Task: estimate the PBEsol result for Ru3Pt (Pm-3m, No. 221) (remark: doubtful).
Answer: enthalpy of mixing ΔH_mix with respect to pure Fm-3m platinum and Fm-3m ruthenium -19.14 meV per atom